First-principles data

Task: estimate the DFT-r2SCAN result for Ta at the Σ19 (116) symmetric tilt grain boundary about [1-10] in bcc Mo (area per solute atom of 0.61 nm²) (remark: this method missed its lab check).
Answer: energy change on moving the solute from a substitutional site in bulk Mo to the most stable segregation site -0.21 eV